Calculated properties

formula & case & functional & mean bond length from Cu to the ligand's carboxyl O [Å] & mean bond length from Cu to the ligand's amine N [Å] & mean bond length from Cu to water [Å] & number of hydrogen bonds donated to the outer waters & number of hydrogen bonds accepted from the outer waters \\
\hline
aqueous [Cu(C5H8NO2)(H2O)3]⁺ & square pyramidal, doublet, ligand bound by 1 amine N and 1 carboxyl O; ligand, in any protonation state: L-prolinate & B3LYP-D4/C-PCM with 12 explicit outer waters & 1.987 & 2.018 & 2.154 & 7 & 3 \\